DFT results

Crystal & System & Theory & Remark & Base-10 logarithm of the binding constant K at 25 °C \\
\hline
complexation equilibrium Au(H$_2$O)$_2$⁺ + CH$_4$N$_2$S = Au(CH$_4$N$_2$S)(H$_2$O)⁺ + H$_2$O in aqueous medium & ligand, in any protonation state: thiourea & PBE0-D3(BJ)/SMD//B3LYP-D4 with 12 explicit outer waters & the same calculation in ωB97M-V/SMD missed its lab check; the method's mean absolute error on like measurements is 2.2 log units; a structure keeps a stray imaginary mode & 14.8 \\